formula; case; theory; remark; result
RhF6 + SiCl3 → RhF5 + SiCl3F (abstraction, gas phase); -; r²SCAN-D4//ωB97X-D3(BJ); the same calculation in ωB97M-V missed its lab check on transition metals' reaction enthalpies; reaction enthalpy at 298 K -361.5 kJ/mol
the gas-phase addition CrO2Cl2 + BCl3 → CrO(BCl2O)Cl3; -; r²SCAN-D4//ωB97X-D3(BJ); not checked against measurements; reaction enthalpy at 298 K 31.2 kJ/mol
oxidative addition of HI to Rh(C2H4)2(acac) in the gas phase, giving RhH(C2H4)2(acac)I; acac: acetylacetonate; PBE0-D3(BJ)//ωB97X-D3(BJ); "the same calculation in ωB97M-V missed its lab check on transition metals' reaction enthalpies; a species has a lower, rearranged form"; reaction enthalpy at 298 K -22.2 kJ/mol
metathesis reaction BHCl2 + SiH4 → BH2Cl + SiH3Cl in the gas phase; -; CCSD(T)//ωB97X-D3(BJ); not checked against measurements; reaction enthalpy at 298 K 2.6 kJ/mol
gas-phase abstraction Ir(MeCp)(chd) + Cl → Ir(cyclo[CH2CHCHCHCHCH])(MeCp) + HCl; chd: 1,3-cyclohexadiene; ωB97M-V//ωB97X-D3(BJ); this method missed its lab check on transition metals' reaction enthalpies; "reaction enthalpy at 298 K -55.0 kJ/mol; Gibbs energy of reaction at 100 °C and 1 bar -66.7 kJ/mol; Gibbs energy of reaction at 200 °C and 1 bar -70.2 kJ/mol; Gibbs energy of reaction at 300 °C and 1 bar -73.9 kJ/mol; Gibbs energy of reaction at 400 °C and 1 bar -77.6 kJ/mol"
gas-phase ligand exchange Cu(P(CH3)3)Cp + AlCl3 → Cu(P(CH3)3)Cl + AlCpCl2; -; PW6B95-D3(BJ)//ωB97X-D3(BJ); not checked against measurements; reaction enthalpy at 298 K -5.3 kJ/mol
the gas-phase ligand exchange SiBr4 + SiH2I2 → SiBr3I + SiH2BrI; -; r²SCAN-D4//ωB97X-D3(BJ); not checked against measurements; reaction enthalpy at 298 K 2.0 kJ/mol
metathesis reaction WHCl4 + SiH4 → WH2Cl3 + SiH3Cl in the gas phase; -; PBE0-D3(BJ)//ωB97X-D3(BJ); "not checked against measurements; a structure keeps a stray imaginary mode; strong spin-orbit coupling is left out"; reaction enthalpy at 298 K -8.2 kJ/mol